tetragonal BiFeO3 was studied in r²SCAN (remark: not the ground state), where its net spin moment equals 1.00 Bohr magnetons per atom. Experimentally, BiFeO3 (perovskite) has a saturation moment per atom of 0.01 μB (in a saturating field, 5 K, weak ferromagnetism of canted antiferromagnet, epitaxial film, SQUID magnetometry).
Within r²SCAN, Y2MnAsO7 (space group Imma) is found to have a net spin moment of 0.36 Bohr magnetons per atom.